DFT results

ScRh2Ga4 (space group No. 166); optB88-vdW; density of states within about 0.2 eV of the Fermi level 0.521 states/eV per atom
Nb4CrMoB4 (space group No. 83); DFT-PBEsol; density of states within about 0.2 eV of the Fermi level 0.334 states/eV per atom
Fe3Co4Sn2 (space group P-3m1), on the lattice of Fe3Co4Ge2; DFT (LDA); density of states within about 0.2 eV of the Fermi level 1.234 states/eV per atom; spin polarisation near the Fermi level -64.83 %; largest spin moment on one atom 2.472 μB
Ag4Mg5Tl (space group No. 123), +4.5% (001) biaxial strain; DFT (LDA); density of states within about 0.2 eV of the Fermi level 0.322 states/eV per atom
Ti3TaZn2C2 (space group P3m1); DFT (LDA); density of states within about 0.2 eV of the Fermi level 0.650 states/eV per atom
Ce2Pt4ZnSn3 (space group P-4m2); SOGGA11; density of states within about 0.2 eV of the Fermi level 2.017 states/eV per atom; spin polarisation near the Fermi level 61.82 %; largest spin moment on one atom 0.655 μB
Ni3Ag (space group Pm-3m); DFT-PBEsol (remark: doubtful); density of states within about 0.2 eV of the Fermi level 1.434 states/eV per atom; mean Fermi velocity 2.374 10⁵ m/s
Fe3PtNi2 (space group Cmmm); DFT-PBEsol; density of states within about 0.2 eV of the Fermi level 0.625 states/eV per atom; spin polarisation near the Fermi level -39.42 %; largest spin moment on one atom 2.698 μB
Rh3Al4 (space group No. 166); vdW-DF-C09; density of states within about 0.2 eV of the Fermi level 0.474 states/eV per atom
Ru2NiAl (space group No. 123); DFT (LDA); density of states within about 0.2 eV of the Fermi level 0.872 states/eV per atom; mean Fermi velocity 3.673 10⁵ m/s
TiNb2Ru4Al (space group No. 166); optB88-vdW; density of states within about 0.2 eV of the Fermi level 0.451 states/eV per atom
Zr5Ni2Pd (space group No. 115); GAM; density of states within about 0.2 eV of the Fermi level 1.057 states/eV per atom
FeSi (space group Pm-3m), -0.5% uniaxial strain along [001]; N12; density of states within about 0.2 eV of the Fermi level 0.389 states/eV per atom; energy relative to the unstrained cell 0.395 meV/atom; uniaxial stress, positive in tension -2.007 GPa
La2Li3AlGe4 (space group No. 115); DFT-r2SCAN; density of states within about 0.2 eV of the Fermi level 0.086 states/eV per atom
CoPdGeSi3 (space group No. 160); DFT-r2SCAN; density of states within about 0.2 eV of the Fermi level 0.213 states/eV per atom; shear modulus (Hill average) 36.65 GPa; Young's modulus (Hill average) 101.5 GPa; elastic constant C11 218.1 GPa; elastic constant C12 99.46 GPa; elastic constant C13 137.4 GPa
AlB2 (aluminum diboride) (space group No. 191), keeping the MgB2 lattice; WC; density of states within about 0.2 eV of the Fermi level 0.145 states/eV per atom
CaWMnP2 (space group No. 119); DFT (LDA); density of states within about 0.2 eV of the Fermi level 0.730 states/eV per atom; spin polarisation near the Fermi level -4.92 %; largest spin moment on one atom 1.977 μB
Zr4CN (space group No. 65); optB88-vdW; density of states within about 0.2 eV of the Fermi level 0.654 states/eV per atom
Mn4Fe2GaGe (space group No. 47); DFT-PBEsol (remark: doubtful: the average over energy may be far from the value at the Fermi level itself, and can even change the other way); density of states within about 0.2 eV of the Fermi level 0.741 states/eV per atom
In2Au2Sn3 (space group No. 139), uniaxial [010] strain of +1.5%, laterally clamped; DFT-r2SCAN; density of states within about 0.2 eV of the Fermi level 0.398 states/eV per atom
Mg4Pt2PdIn (space group No. 166), keeping the Mg4Pt2PdAg lattice; DFT-HSE06; density of states within about 0.2 eV of the Fermi level 0.281 states/eV per atom
YHfFe2CGe2 (space group No. 8); LAK; density of states within about 0.2 eV of the Fermi level 0.429 states/eV per atom
Ru3Si (space group No. 225); DFT-r2SCAN; density of states within about 0.2 eV of the Fermi level 0.891 states/eV per atom; mean Fermi velocity 2.679 10⁵ m/s; spin polarisation near the Fermi level 30.53 %; largest spin moment on one atom 1.744 μB
NbNiSi3 (space group Cmmm), -0.8% uniaxial strain along [001]; HISS; density of states within about 0.2 eV of the Fermi level 0.386 states/eV per atom; energy relative to the unstrained cell 0.704 meV/atom; uniaxial stress, positive in tension -1.935 GPa
Mo4AlGeC2 (space group No. 187); vdW-DF3-opt2; density of states within about 0.2 eV of the Fermi level 0.565 states/eV per atom
Ti4AuAl3 (space group No. 123), keeping the Ti4AuIn3 lattice; SCAN+rVV10; density of states within about 0.2 eV of the Fermi level 0.947 states/eV per atom
Ta6FeP2 (space group P-62m), +3.38% shear strain between [1-100] and [11-20]; vdW-DF-cx; density of states within about 0.2 eV of the Fermi level 0.685 states/eV per atom
Ta2MoS5Se (space group No. 8), [100]–[010] shear strain: +1.5%; rVV10; density of states within about 0.2 eV of the Fermi level 0.654 states/eV per atom; energy relative to the unstrained cell 0.882 meV/atom; shear stress 0.950 GPa
Ba3Mn2O5 (space group Immm), on the lattice of Ba3Cu2O5; DFT-r2SCAN; density of states within about 0.2 eV of the Fermi level 0.133 states/eV per atom; spin polarisation near the Fermi level 4.44 %; largest spin moment on one atom 3.525 μB
W2Ru3Ni (space group No. 8), +2.4% (100) biaxial strain; DFT-r2SCAN; density of states within about 0.2 eV of the Fermi level 1.039 states/eV per atom; energy relative to the unstrained cell 20.92 meV/atom; mean in-plane stress, positive in tension 9.847 GPa
V6GeSn (space group Pm-3), at 6 GPa; DFT-r2SCAN; density of states within about 0.2 eV of the Fermi level 1.477 states/eV per atom
BiInSb2Te6 (space group No. 44), [001]–[010] shear strain: +2.4%; DFT-PBEsol; density of states within about 0.2 eV of the Fermi level 0.460 states/eV per atom; energy relative to the unstrained cell 0.039 meV/atom; shear stress 0.032 GPa